Computed values

crystal; space group; system; method; remark; m_e* [m₀]
GeF2; P212121, no. 19; -; DFT-PBE; -; 1.18
MgCdSn2O6; R3, no. 146; -0.5% biaxial strain in the (0001) plane; PBEsol+D3; -; 0.22
Se; P3121, no. 152; -; PBE+D3(BJ); -; 0.10
2H-AgInO2; P63/mmc; -1% biaxial strain in the (0001) plane; DFT-PBE; doubtful: the gap is so narrow that the bands may be inverted; 0.28
ScAlO3; Cm, no. 8; -0.8% uniaxial strain along [100]; DFT (LDA); doubtful: the differences between the cells may be largely numerical noise or rounding; 1.59
AuSi2N3; Cmc21, no. 36; -; DFT-r2SCAN; -; 1.29
brownmillerite Ba2In2O5; -; +2% uniaxial strain along [100], other dimensions held; DFT-PBEsol; -; 0.24
SbNbTe5; Pm, no. 6; -; DFT-PBEsol; doubtful; 4.51
KNaNb2O6; R3m, no. 160; +1.2% shear strain between [0001] and [1-100]; DFT-PBEsol; -; 0.75
Zr3Si3N8; P-6, no. 174; -; DFT-PBEsol; -; 0.46
alpha-MgSO4; -; -2.25% uniaxial strain along [010]; DFT-PBEsol; -; 0.49
LaLuO3; C2/m; -1.5% uniaxial strain along [010]; DFT-PBE; -; 1.29